hydroxylated monoclinic HfO2(-111), with 2.3 terminal OH and 2.3 bridging OH per nm², Hf atom (in C3H9HfNO; bonded to N and O, and to 3 O of the surface) of the adsorbed product of the step (O)2Hf(NEtMe)2* + H2O → (O)2Hf(NEtMe)(OH)* + HNEtMe (earlier: Hf(NEtMe)4 binds at O-H and loses NEtMe as HNEtMe, then the grafted group loses NEtMe as HNEtMe to another O-H), coverage 0.76 per nm² | r2SCAN ΔSCF on r2SCAN+rVV10 geometries (remark: its lab check passed, but had no case like this; the product may have lower forms; less sure for a transition metal in a compound) | core-level Hf 4f7/2 binding-energy shift (relative to the substrate's own line): -0.52 eV | initial-state part of the Hf 4f7/2 shift (relative to the substrate's own line): -0.69 eV | final-state (screening) part of the Hf 4f7/2 shift (relative to the substrate's own line): 0.17 eV